Q: What does r²SCAN+D3(BJ) give for a sheet of HfTaSnSe6 [Cm] (2 layers)?
A: The D(E) averaged from about 0.2 eV below to about 0.2 eV above E$_F$ is 0.232 states/eV per atom.

Q: What does HSE06 hybrid DFT give for the (100) surface of LaRu2GeN [Cmcm] (5.9 Å film)?
A: The D(E) averaged from about 0.2 eV below to about 0.2 eV above E$_F$ is 0.426 states/eV per atom.

Task: estimate the r²SCAN+SOC result for the (101) surface of Ti$_3$Nb$_2$Ru$_5$ [P4/mmm, #123] (film 6.0 angstroms in thickness).
Answer: D(E) averaged from about 0.2 eV below to about 0.2 eV above E$_F$ 0.936 states/eV per atom

Q: What does HSE06 hybrid DFT give for a slab cut parallel to the (110) plane of MnFeAl$_2$ (thickness ~8 Å, In replacing the outermost Al atoms)?
A: The D(E) averaged from about 0.2 eV below to about 0.2 eV above E$_F$ is 0.334 states/eV per atom, the spin polarization ratio near the Fermi energy is -8.80 % and the maximum local spin moment is 3.739 μB.

Task: estimate the r2SCAN meta-GGA result for the (001) surface of Y2PtSi [P21/m] (7.3 Å film) (remark: doubtful).
Answer: D(E) averaged from about 0.2 eV below to about 0.2 eV above E$_F$ 0.280 states/eV per atom

Task: estimate the DFT (PBEsol) result for the (010) surface of Na6CdGe2 [C2/m] (5.2 Å film).
Answer: D(E) averaged from about 0.2 eV below to about 0.2 eV above E$_F$ 0.240 states/eV per atom

Task: estimate the r2SCAN meta-GGA result for the (100) surface of Cu5Ge [C2/m] (3.8 Å film).
Answer: D(E) averaged from about 0.2 eV below to about 0.2 eV above E$_F$ 0.353 states/eV per atom

Q: What does DFT (PBEsol) give for the (110) surface of Ti$_2$MoNi [P4/mmm, #123] (film 4.4 angstroms in thickness)?
A: The D(E) averaged from about 0.2 eV below to about 0.2 eV above E$_F$ is 1.253 states/eV per atom.

Q: What does SG4 give for the (100) surface of SrMg$_2$PtGe [I4mm, #107] (film 8.8 angstroms in thickness)?
A: The D(E) averaged from about 0.2 eV below to about 0.2 eV above E$_F$ is 0.548 states/eV per atom.

Q: What does r2SCAN meta-GGA give for the (110) surface of La3ScZn4 [P4/mmm] (12.3 Å film)?
A: The D(E) averaged from about 0.2 eV below to about 0.2 eV above E$_F$ is 0.923 states/eV per atom.

Task: estimate the PBEsol+SOC result for the (10-10) surface of GdOs$_2$ [P6$_3$/mmc, #194] (film 4.6 angstroms in thickness).
Answer: D(E) averaged from about 0.2 eV below to about 0.2 eV above E$_F$ 1.413 states/eV per atom, maximum local spin moment 6.753 μB and maximum on-site orbital magnetic moment (absolute value) 0.073 μB

Q: What does r2SCAN meta-GGA give for the (100) surface of CaAuAl [P4/nmm, #129] (film 6.4 angstroms in thickness)?
A: The D(E) averaged from about 0.2 eV below to about 0.2 eV above E$_F$ is 0.642 states/eV per atom.

Q: What does r2SCAN meta-GGA give for the (100) surface of Hf$_4$Rh$_3$Zn [I4/mmm, #139] (film 11.6 angstroms in thickness)?
A: The D(E) averaged from about 0.2 eV below to about 0.2 eV above E$_F$ is 0.586 states/eV per atom.

Task: estimate the DFT-LDA result for the (001) surface of Ir2In5 [C2/c] (7.6 Å film).
Answer: D(E) averaged from about 0.2 eV below to about 0.2 eV above E$_F$ 0.454 states/eV per atom

Q: What does r2SCAN meta-GGA give for SrAu$_2$Ga [P6$_3$/mmc, #194]?
A: The D(E) averaged from about 0.2 eV below to about 0.2 eV above E$_F$ is 0.444 states/eV per atom.

Q: What does HSE12s give for CaMgYZn [P4mm, #99]?
A: The D(E) averaged from about 0.2 eV below to about 0.2 eV above E$_F$ is 0.669 states/eV per atom and the Fermi velocity averaged over the Fermi surface is 3.755 10⁵ m/s.

Task: estimate the r2SCAN meta-GGA result for Ta6WMo [I4/mmm].
Answer: D(E) averaged from about 0.2 eV below to about 0.2 eV above E$_F$ 1.058 states/eV per atom

Task: estimate the HSE06 hybrid DFT result for the (100) surface of YRh$_2$Sn [I4/mmm, #139] (film 4.5 angstroms in thickness).
Answer: D(E) averaged from about 0.2 eV below to about 0.2 eV above E$_F$ 0.329 states/eV per atom

Q: What does r2SCAN meta-GGA give for the (100) surface of HfAuAg [P4/nmm, #129] (film 8.6 angstroms in thickness)?
A: The D(E) averaged from about 0.2 eV below to about 0.2 eV above E$_F$ is 0.619 states/eV per atom.

Q: What does DFT (PBEsol) give for Ir$_3$PtGa$_4$ [P4/mmm, #123]?
A: The D(E) averaged from about 0.2 eV below to about 0.2 eV above E$_F$ is 0.243 states/eV per atom, the VRH shear modulus G is 59.61 GPa, the Hill-averaged Young's modulus is 164.5 GPa, the single-crystal elastic constant C11 is 388.4 GPa, the single-crystal elastic constant C12 is 110.8 GPa and the single-crystal elastic constant C13 is 195.3 GPa.

Task: estimate the DFT-LDA result for the (100) surface of BaRh2Zn2 [I4/mmm] (11.2 Å film) (remark: doubtful).
Answer: D(E) averaged from about 0.2 eV below to about 0.2 eV above E$_F$ 0.726 states/eV per atom

Task: estimate the r²SCAN+rVV10 result for the (110) surface of Nb$_2$WMo [P4/mmm, #123] (film 4.5 angstroms in thickness) (remark: doubtful).
Answer: D(E) averaged from about 0.2 eV below to about 0.2 eV above E$_F$ 1.448 states/eV per atom

Task: estimate the HSE06 hybrid DFT result for the (110) surface of Ti$_3$WNi$_2$ [P4/mmm, #123] (film 8.7 angstroms in thickness).
Answer: D(E) averaged from about 0.2 eV below to about 0.2 eV above E$_F$ 0.829 states/eV per atom

Q: What does r2SCAN meta-GGA give for Ir4PtAl5 [P4/mmm]?
A: The D(E) averaged from about 0.2 eV below to about 0.2 eV above E$_F$ is 0.172 states/eV per atom.